DFT results

Compound	Symmetry	System	Theory	Remark	Result
gas-phase reaction SiH3N(CH3)2 → HN(CH3)2 + SiH2	-	-	transition-state theory on CCSD(T)//PBE0-D3(BJ) with Lindemann falloff	the same calculation in ωB97M-V missed its lab check on main-group rates	base-10 logarithm of the reaction rate constant in s⁻¹ at 300 °C in N2 at 100 Pa -12.0
Si(111), with one CH3 on each top Si atom	-	recoil ejection of Si(CH3) from the surface, kick along the outward normal to the group Si(CH3) as a whole, which has 3 Si-Si bonds to the surface and whose Si lies 2.30 Å below the highest atom, 1.15 nm² cell at 0 K, one trajectory after a recoil of 8.971 eV	r²SCAN molecular dynamics	-	maximum substrate atom displacement at the moment of Si(CH3) escape 0.28 angstrom
adsorbate-free Cu(111) surface	-	ordered monolayer of the phosphonic acid C2H7O3P (R-PO(OH)2 → RPO3H* + ½ H2, R = ethyl), 5.21 molecules per nm², 2 per cell	rev-vdW-DF2	this kind of calculation missed its lab check; such changes were mostly too negative	coating-induced work function change -1.24 eV
unmodified HfO2(-111) in the monoclinic phase	-	ordered monolayer of the carboxylic acid C13H26O2 (R-COOH → RCOO* + H*, R = dodecyl, H* on a surface anion), 2.29 molecules per nm², 1 per cell	rev-vdW-DF2	not checked against measurements	monolayer formation energy per molecule from the uncoated substrate and the vapor (negative values favorable) -3.39 eV; reaction energy per unit area relative to the uncoated surface and gas-phase molecules (negative = favorable) -7.8 eV/nm²
HfSiO4	I41/amd	interstitial W	DD-RSH-CAM	a lower state may be missing; this method missed its lab check on levels	no-phonon line energy for electron trapping by the defect in charge state +3 4.49 eV; lattice relaxation energy for electron capture by the +3 charge state 1.02 eV; average vibrational quantum for electron capture by a centre of charge +3 79 meV; HR factor S, lower limit (e⁻ capture, charge state +3) 12.8; classical activation energy for non-radiative electron capture by a centre of charge +3 2.97 eV; free-to-bound emission peak (radiative electron capture, initial q = +3) 3.48 eV
Pca2₁ HfO2 with Zr on 75% of cation sites, the dopants filling neighbouring cation planes one after another along b	-	stress-free, Zr24Hf8O64 cell, lowest unconstrained path found for polarization reversal in 32 formula units	HSE06 on r²SCAN+rVV10 geometries	-	calculated band gap (at the transition state) 5.80 eV
a shorted capacitor of polar (Pca21) Hf0.5Zr0.5O2 (111) between Ru(0001) electrodes	-	6 cation planes thick, ordered alloy, hcp Ru strained to fit the film, abrupt single-domain model, polarization counted from cubic fluorite, with 1/2 O removed and 1/2 N added for each outermost cation at its top interface, polarized toward the top interface	HSE06 band edges on the r²SCAN+rVV10 line-up	this method missed its lab check	electron Schottky barrier height with polarization pointing away from the interface 2.20 eV; n-type SBH (polarization into the interface) 2.04 eV; Φp (P pointing away from the interface) 3.54 eV; hole barrier height for polarization directed toward the interface 3.70 eV
zinc-blende carborundum	-	missing silicon atom next to a missing carbon atom, 3C polytype, charge +1, spin 3/2, about C3v symmetry, nucleus: Si with 4 C at 1.88 to 1.89 Å, 4.61 Å from the atom with the most spin, mean of 6 alike	r²SCAN on HSE06 geometries	a state with opposed spins is lower; not HSE06's ground state; the isotropic part lacks core polarization	²⁹Si isotropic hf coupling (Axx + Ayy + Azz)/3 -2.41 MHz; anisotropic ²⁹Si hyperfine constant b (A∥ = a + 2b) -0.48 MHz
germanium	-	interstitial carbon atom	r²SCAN with HSE06 band edges	a lower state may be missing; this method missed its lab check	most positive stable charge state 1 e; lowest stable net charge -1 e
Ru(0001) surface with a monolayer of hydrogen adsorbed at fcc hollow sites	-	Hf atom (bonded to 4 N, and to 2 Ru of the surface) of intact adsorbed Hf(NMe2)4, coverage 0.99 per nm²	PBEsol ΔSCF on r²SCAN+rVV10 geometries	its lab check passed, but had no case like this; partly dissociated, with a bond stretched by over 18%; its calibration, in a metal, may not carry over; a bond of the surface opens; less sure for a transition metal in a compound	Hf 4f7/2 core-level binding energy relative to EF (calibrated against one experimental peak) 15.20 eV
W lattice-matched in-plane to an Al(111) substrate	-	3 monolayers	r²SCAN+rVV10	-	Φ 4.99 eV; shortest bond from the contact layer to a substrate Al atom 2.75 angstrom; magnitude of the topmost atomic layer's Hirshfeld magnetic moment per atom (spin only) 0.00 Bohr magnetons; surface-layer d-band centre with respect to the Fermi level 0.08 eV
adsorbed SiF4 on Co/Si-terminated CoSi(100)	-	-	detailed balance with unit sticking on rev-vdW-DF2	this method missed its lab check on binding energies	log10 of the desorption rate constant in s⁻¹ at 200 °C 12.8; log10 of the desorption rate constant in s⁻¹ at 300 °C 13.1; log10 of the desorption rate constant in s⁻¹ at 400 °C 13.2